Calculated properties

| compound | space group | method | result |
|---|---|---|---|
| B2 YIr | Pm-3m | r²SCAN | Fermi-level DOS projected onto Y 4d orbitals (per eV per Y atom) 0.11; Fermi-level DOS projected onto Ir 5d orbitals (per eV per Ir atom) 0.31 |
| ZnGaSn | I4mm | r²SCAN | ρλ along the worst axis 9.53 ×10⁻¹⁶ Ω m² |
| Ta2NbC3 | Immm | r²SCAN | 5d orbital population per Ta atom (occupied states) 3.7; 4d orbital population per Nb atom (occupied states) 3.9; 2p orbital population per C atom (occupied states) 3.4; band center ε_2p − E_F of occupied C states -4.85 eV |
| HfZrPd | P4/mmm | r²SCAN | Fermi-level DOS projected onto Hf 5d orbitals (per eV per Hf atom) 0.57; Fermi-level DOS projected onto Zr 4d orbitals (per eV per Zr atom) 0.63; Fermi-level DOS projected onto Pd 4d orbitals (per eV per Pd atom) 0.21 |
| BaRhAl4Si2 | P4/mmm | r²SCAN | volume per atom 19.1 Å^3/atom |
| K4MnRu4(CO3)8·8H2O | P-1 | r2SCAN+U+rVV10 | average Bader volume per K atom 19.4 Å3; average Bader volume per Mn atom 10.2 Å3; average Bader volume per Ru atom 12.4 Å3; average Bader volume per H atom 1.9 Å3; average Bader volume per C atom 3.4 Å3; average Bader volume per O atom 15.8 Å3 |
| Sc2Pt2In | P4/mbm | r²SCAN | bulk modulus K 126 GPa |
| Zn2InAl | R-3m | r²SCAN | width of the energy range where the principal components of Re ε differ in sign 0.00 eV; mean imaginary part of the interband dielectric function from 800 to 2500 nm 53 |
| BaW4O12 | Im-3m | r2SCAN+U | Fermi-level DOS projected onto Ba 5d orbitals (per eV per Ba atom) 0.014; Fermi-level DOS projected onto W 5d orbitals (per eV per W atom) 0.56; Fermi-level DOS projected onto O 2p orbitals (per eV per O atom) 0.042 |
| Ge3SeS2 | P2_1/m | r2SCAN+rVV10 | ratio of bulk modulus to shear modulus 1.46; compressional wave velocity 3.55 km s⁻¹; transverse wave speed c_T 2.13 km s⁻¹; Debye-averaged speed of sound 2.35 km s⁻¹; Debye temperature 251 K; minimum phonon thermal conductivity 0.56 W m-1 K-1 |
| Fr2Rb2CuO2 | C2/m | r2SCAN+rVV10 | volume per atom 38.7 Å^3/atom |
| Sc2PtGa8 | P4/mmm | r²SCAN | density of states at the Fermi energy including spin-orbit interaction 0.32 per eV per atom |
| ScNi2Si2 | P4/nmm | r²SCAN | L* (CIELAB colour) 72; redness (a*) 4; b* coordinate in CIELAB colour space -2; CIELAB chroma C* 4 |
| Ag2CdIBr3 | P1 | r2SCAN+rVV10 | electron m* at 15° relative to the c axis 0.26 mₑ; m_e* perpendicular to that axis 0.29 mₑ |
| BiMn7O12 | C2/m | r2SCAN+U | 6s orbital population per Bi atom (occupied states) 1.9; band center ε_6s − E_F of occupied Bi states -10.44 eV; 6p orbital population per Bi atom (occupied states) 1.3; band center ε_6p − E_F of occupied Bi states -5.36 eV; 3d orbital population per Mn atom (occupied states) 4.9; band center ε_3d − E_F of occupied Mn states -4.70 eV |
| CaAg3Sn3 | R-3 | r²SCAN | interband part of Im ε(ω) at a photon energy of 3 eV 13; interband part of Im ε(ω) at a photon energy of 5 eV 4.2 |